BeHg2Zn (P21), -0.5% uniaxial strain along [001] by GGA-PBEsol -> longest Be bond length in the first coordination shell 2.561 Å, mean lateral strain ε_lat 0.127 %
Be3CS (No. 156), -3.6% biaxial strain in the (0001) plane, other dimensions held by PBE+D3(BJ) (remark: doubtful) -> longest Be bond length in the first coordination shell 2.362 Å
BeZnO2 (No. 31), -2% biaxial strain in the (001) plane by GGA-PBE -> longest Be bond length in the first coordination shell 1.730 Å, strain component in the direction normal to (001) 1.667 %